First-principles data

We ran HSE06 on ordered Cs0.5Rb0.5BiS2 (space group C2) ([100], [010] shear strain component = +1.2%) and found that its calculated bandgap is 2.63 eV. We ran HSE06 on ordered Cd0.4Hg0.6S0.2Te0.8 (space group Cm) and found that its calculated bandgap is 0.38 eV. We ran HSE06 on Be3Zn2S5 (space group R3m) and found that its calculated bandgap is 3.65 eV. Experimentally, TiN (phase not stated) has a band gap of 0 eV (metallic, no gap). We ran PBEsol on TiN (space group R3m) and found that its calculated bandgap is 0.00 eV. We ran HSE06 on Ti4Fe (space group I4/m) (at 3 GPa) and found that its calculated bandgap is 0.00 eV. When D022 TaPd3 (space group I4/mmm) (+1.5% biaxial strain in the (001) plane) is calculated with PBEsol, the calculated bandgap is 0.00 eV. When Sc2HfC2 (space group Immm) is calculated with HSE06, the calculated bandgap is 0.00 eV. We ran HSE06 on Pb7Sn3 (space group C2/m) and found that its calculated bandgap is 0.00 eV. When unstrained Cu2CdSiS4 (orthorhombic, Pmn21) is measured, the band gap is 2.45 eV. We ran LDA on Cu2CdSiS4 (space group Pmn21) (+1.5% uniaxial strain along [010]) and found that its calculated bandgap is 0.97 eV. We ran HISS on MnAl2 (space group P6/mmm) (remark: not the ground state) and found that its calculated bandgap is 0.00 eV. When Hf2ZrSe4Te2 (space group P3m1) (at a pressure of 3 GPa) is calculated with HSE12, the calculated bandgap is 0.00 eV. We ran WC on Pb3As4 (space group P-43m) and found that its calculated bandgap is 0.00 eV. When ordered Mg0.4Cd0.4Hg0.2Te (space group R3m) is calculated with PBEsol, the calculated bandgap is 0.51 eV. Experiment gives LaCo2P2 (I4/mmm) at ambient pressure a band gap of 0 eV (a metal, no gap). When ThCr2Si2-type LaCo2P2 (space group I4/mmm) (at a pressure of 6 GPa) is calculated with PBEsol+DMFT, the calculated bandgap is 0.00 eV. We ran HSE06 on LaCu2BiO2Se2 (space group P4mm) (under biaxial strain of +1.5% in the (100) plane) and found that its calculated bandgap is 0.87 eV. We ran GW (G0W0@PBEsol) on CsCaTlF4 (space group I4mm) and found that its calculated bandgap is 6.87 eV.